* AuPt$_{4}$Fe$_{5}$ in No. 123: DFT-r2SCAN mean imaginary part of the interband dielectric function from 800 to 2500 nm 21
* Mg2Ir2Ge in C2/c: DFT-r2SCAN mean imaginary part of the interband dielectric function from 800 to 2500 nm 34
* Sc6SiP2S3 in C2/m: DFT-r2SCAN mean imaginary part of the interband dielectric function from 800 to 2500 nm 4.7
* Zn$_{3}$NiBa$_{2}$Ge$_{4}$ in No. 115: DFT-r2SCAN mean imaginary part of the interband dielectric function from 800 to 2500 nm 34
* InAuPtMg in No. 99: DFT-r2SCAN mean imaginary part of the interband dielectric function from 800 to 2500 nm 37
* Cu$_{8}$SrP$_{4}$ in No. 87: DFT-r2SCAN mean imaginary part of the interband dielectric function from 800 to 2500 nm 12
* alpha-IrV in No. 65: DFT-r2SCAN mean imaginary part of the interband dielectric function from 800 to 2500 nm 28
* CuNi$_{3}$ in No. 166: DFT-r2SCAN mean imaginary part of the interband dielectric function from 800 to 2500 nm 38
* PtCoP in No. 129: DFT-r2SCAN mean imaginary part of the interband dielectric function from 800 to 2500 nm 30
* WNb in No. 65: DFT-r2SCAN mean imaginary part of the interband dielectric function from 800 to 2500 nm 28
* Nb2Rh5Ga in Pbam: DFT-r2SCAN mean imaginary part of the interband dielectric function from 800 to 2500 nm 38
* Pt$_{2}$Rh in No. 71: DFT-r2SCAN mean imaginary part of the interband dielectric function from 800 to 2500 nm 71
* Sn$_{4}$Cu$_{4}$Gd$_{3}$ in No. 71: DFT-r2SCAN mean imaginary part of the interband dielectric function from 800 to 2500 nm 22
* CuNi$_{2}$Zr in No. 59: DFT-r2SCAN mean imaginary part of the interband dielectric function from 800 to 2500 nm 33
* Ga$_{6}$Zr$_{10}$N in No. 162: DFT-r2SCAN mean imaginary part of the interband dielectric function from 800 to 2500 nm 32
* Ru$_{5}$MnTi$_{6}$ in No. 71: DFT-r2SCAN mean imaginary part of the interband dielectric function from 800 to 2500 nm 12
* PuKN$_{2}$ in No. 166: DFT-r2SCAN mean imaginary part of the interband dielectric function from 800 to 2500 nm 8.8
* Ag$_{4}$Cu$_{3}$ in No. 139: DFT-r2SCAN mean imaginary part of the interband dielectric function from 800 to 2500 nm 10
* ScRh2Al in P4/mmm: DFT-r2SCAN mean imaginary part of the interband dielectric function from 800 to 2500 nm 40
* AlIn$_{2}$Zr in No. 123: DFT-r2SCAN mean imaginary part of the interband dielectric function from 800 to 2500 nm 34
* Sn$_{2}$Pt$_{2}$ScLa in No. 164: DFT-r2SCAN mean imaginary part of the interband dielectric function from 800 to 2500 nm 21
* Sc2Ni2Rh4C in I4/mmm: DFT-r2SCAN mean imaginary part of the interband dielectric function from 800 to 2500 nm 27
* Zn$_{2}$ZrSc$_{3}$ in No. 123: DFT-r2SCAN mean imaginary part of the interband dielectric function from 800 to 2500 nm 27
* V$_{4}$SiC$_{2}$As in No. 187: DFT-r2SCAN mean imaginary part of the interband dielectric function from 800 to 2500 nm 37
* La6GeAs3P2 in C2/m: r²SCAN+rVV10 mean imaginary part of the interband dielectric function from 800 to 2500 nm 12
* GaScSi in No. 63: DFT-r2SCAN mean imaginary part of the interband dielectric function from 800 to 2500 nm 38
* Sr2Mg3Si4 in C2/m: DFT-r2SCAN mean imaginary part of the interband dielectric function from 800 to 2500 nm 15
* Ag$_{6}$MgGe in No. 123: DFT-r2SCAN mean imaginary part of the interband dielectric function from 800 to 2500 nm 41
* Ru$_{6}$Zr$_{5}$Sb in No. 71: DFT-r2SCAN mean imaginary part of the interband dielectric function from 800 to 2500 nm 28
* PtTe2Br in C2/m: r²SCAN+rVV10 mean imaginary part of the interband dielectric function from 800 to 2500 nm 15
* AlTi$_{4}$GeC$_{2}$ in No. 187: DFT-r2SCAN mean imaginary part of the interband dielectric function from 800 to 2500 nm 29
* Ru$_{4}$PrB$_{4}$ in No. 142: DFT-r2SCAN mean imaginary part of the interband dielectric function from 800 to 2500 nm 30